Simulation summary

Crystal  Space group  System  Functional  Remark  Result
rhombohedral Ba4PtO6  R-3c  point defect Rh(Pt), sublattice concentration 1/4  DFT (LDA)  -  net spin moment of the cell 0.996 μB; largest spin moment on one atom 0.486 μB
orthorhombic ZrGeSiN4  I212121  point defect Al(Ge), sublattice concentration 1/4  DFT (r2SCAN)  -  net spin moment of the cell 0.959 μB; largest spin moment on one atom 0.231 μB
BaCuSb  P63/mmc  Sn substituting for Sb, 1 in 8  DFT-PBEsol  doubtful  net spin moment of the cell 0.314 μB; largest spin moment on one atom 0.031 μB
monoclinic SnHfGe2O7  C2  point defect Ga(Ge), 25% Ga-doped  SCAN+rVV10  -  net spin moment of the cell 1 μB; largest spin moment on one atom 0.351 μB
Zn2TiO4  P4322  Sc substituting for Ti, 1 in 4  DFT (r2SCAN)  -  net spin moment of the cell 1 μB; largest spin moment on one atom 0.123 μB
trigonal Pb2CdSTe2  P-3m1  neutral point defect Te(Cd), calculated in a cell of 24 atoms  hybrid DFT (HSE06)  doubtful  net spin moment of the cell 0.250 μB; largest spin moment on one atom 0.062 μB
rhombohedral MgSc2MoO6  R3  neutral point defect Sc(Mo), calculated in a cell of 40 atoms  DFT (r2SCAN)  -  net spin moment of the cell 5 μB; largest spin moment on one atom 0.971 μB
orthorhombic Ac2FeN3  Immm  point defect Ti(Fe), sublattice concentration 1/6  DFT-PBEsol  doubtful: the moment doesn't fit the electron count, so bands are partly filled on this k-mesh  net spin moment of the cell 3.482 μB; largest spin moment on one atom 2.112 μB
ilmenite nickel titanium trioxide  R-3  point defect Hf(Ti), sublattice concentration 1/8  DFT (r2SCAN)  not the ground state  net spin moment of the cell 16 μB; largest spin moment on one atom 1.662 μB
triclinic SeS2 (selenium disulphide)  P1  point defect Ga(Se) (site 1 of 2), sublattice concentration 1/12  r2SCAN+D3(BJ)  -  net spin moment of the cell 1 μB; largest spin moment on one atom 0.157 μB
ordered In0.5Ga0.5Te  -  point defect Zn(In) in a sheet, sublattice concentration 1/9  DFT-PBEsol  doubtful  net spin moment of the cell 0.500 μB; largest spin moment on one atom 0.044 μB
rhombohedral Al7P2AsSb4  R3m  point defect Ge(Sb) (site 1 of 4), sublattice concentration 1/16  DFT-PBEsol  doubtful: the moment doesn't fit the electron count, so bands are partly filled on this k-mesh  net spin moment of the cell 0.506 μB; largest spin moment on one atom 0.041 μB
Na2AgTlF6  R3  Pb substituting for Tl, 1 in 4  DFT (LDA)  -  net spin moment of the cell 1 μB; largest spin moment on one atom 0.204 μB
chalcopyrite zinc tin diarsenide  -  point defect Mo(Sn), sublattice concentration 1/8  DFT (LDA)  -  net spin moment of the cell 1.925 μB; largest spin moment on one atom 1.298 μB
InGaZnO4  R3m  Re substituting for Zn, 1 in 4  DFT (LDA)  doubtful  net spin moment of the cell 0.107 μB; largest spin moment on one atom 0.092 μB
trigonal Ba3Zr2TiO9  P-3m1  neutral point defect v(O) (next to 2 Zr), calculated in a cell of 30 atoms  DFT (r2SCAN)  doubtful: the moment doesn't fit the electron count, so bands are partly filled on this k-mesh  net spin moment of the cell 1.576 μB; largest spin moment on one atom 0.210 μB
InGaPSb  P-4m2  Si substituting for Sb (next to 4 Ga), 1 in 8  DFT (r2SCAN)  doubtful  net spin moment of the cell 0.255 μB; largest spin moment on one atom 0.028 μB
triclinic ZnFePO5  P-1  neutral point defect v(O) (site 2 of 5), calculated in a cell of 32 atoms  DFT (r2SCAN)  -  net spin moment of the cell 0.000 μB; largest spin moment on one atom 3.929 μB
monoclinic CaFeSbO5  C2/c  neutral point defect v(Fe), calculated in a cell of 32 atoms  r2SCAN+rVV10  -  net spin moment of the cell 6 μB; largest spin moment on one atom 3.796 μB
cadmium silicon diphosphide chalcopyrite  -  point defect Fe(Cd), sublattice concentration 1/10  PBEsol+U  -  net spin moment of the cell 4 μB; largest spin moment on one atom 3.551 μB
rhombohedral CdAl4As4S  R3m  point defect Zn(Al) (site 3 of 4), sublattice concentration 1/16  DFT-PBEsol  doubtful: the moment doesn't fit the electron count, so bands are partly filled on this k-mesh  net spin moment of the cell 0.556 μB; largest spin moment on one atom 0.076 μB
trirutile nickel tantalate  -  point defect Na(Ta), sublattice concentration 1/8  r2SCAN+rVV10  -  net spin moment of the cell 4 μB; largest spin moment on one atom 1.001 μB
rhombohedral Ag2PbSnCl6  R3  point defect Zn(Ag) (site 2 of 2), 25% Zn-doped  DD-PBE0  doubtful  net spin moment of the cell 0.500 μB; largest spin moment on one atom 0.075 μB
hexagonal LiNbO2 (lithium niobite)  P63/mmc  point defect Ni(Li), sublattice concentration 1/8  DFT-PBEsol  -  net spin moment of the cell 0.999 μB; largest spin moment on one atom 0.950 μB
ThPbI6  P-31c  Te substituting for I, 1 in 24  N12  -  net spin moment of the cell 1 μB; largest spin moment on one atom 0.340 μB
AcFBrI  -  point defect S(F) in a sheet, sublattice concentration 1/9  DFT-PBEsol  -  net spin moment of the cell 1 μB; largest spin moment on one atom 0.471 μB
trigonal Cs2LiCrI6  P-3m1  neutral point defect O(i), calculated in a cell of 30 atoms  r2SCAN+rVV10  -  net spin moment of the cell 11 μB; largest spin moment on one atom 3.226 μB
monoclinic Ba4Bi2S  C2/m  neutral point defect v(S), calculated in a cell of 28 atoms  PBEsol+D3(BJ)  doubtful: the moment doesn't fit the electron count, so bands are partly filled on this k-mesh  net spin moment of the cell 1.574 μB; largest spin moment on one atom 0.021 μB
monoclinic ordered Hf0.75Zr0.25S1.75Se0.25  Pm  substitutional vanadium on the hafnium site (site 2 of 3), sublattice concentration 1/6  rVV10  -  net spin moment of the cell 1 μB; largest spin moment on one atom 1.089 μB
tetragonal Cr2Pd9Zn  P4/mmm  point defect Fe(Cr), sublattice concentration 1/8  DFT-PBEsol  not the ground state; doubtful  net spin moment of the cell 21.41 μB
MgMnCr4Se8  F-43m  neutral Mg interstitial, 28-atom cell  DSH  -  net spin moment of the cell 36 μB; largest spin moment on one atom 4.587 μB
2H delafossite copper aluminum dioxide  -  point defect Pd(Cu), sublattice concentration 1/8  BLYP+U  -  net spin moment of the cell 1.002 μB; largest spin moment on one atom 0.430 μB